DFT results

Compound  Space group  Case  Method  Total energy with respect to the R-3 configuration with 40% unlike-atom pairs [meV/atom]
In2CaGeO6  R3  R3 chemical order, 80% hetero-pairs  MACE-MPA-0 (machine-learned potential)  -12.11